{"compound": "interstitial H near the interface of amorphous Al2O3 on amorphous SiO2", "system": "5.1 Å into the amorphous SiO2 from interface 1, bonded to 1 O at charge +1, bonded to 1 Si at charge -1", "method": "HSE06", "remark": "one site in one model; its depth differs with its charge", "spin-only total magnetic moment of the supercell, charge state -1 [μB]": 0.00, "d(H–Si), shortest bond of the H atom, q = -1 [angstrom]": 1.465, "intrinsic atomic orbital (IAO) partial charge of H in charge state -1 [e]": -0.18}
{"compound": "an O vacancy near the interface of amorphous SiO2 on amorphous InGaZnO4", "system": "3.1 Å into the amorphous InGaZnO4 from interface 2, at a site bonded to 1 Ga + 1 In + 1 Zn", "method": "HSE06", "remark": "one site in one model", "spin-only total magnetic moment of the supercell, charge state +1 [μB]": 1, "shortest interatomic distance across the vacant site, Zn-In, for charge state q = +1 [angstrom]": 2.92, "largest Hirshfeld-projected spin on any one atom, an In atom, charge state +1 [μB]": 0.36}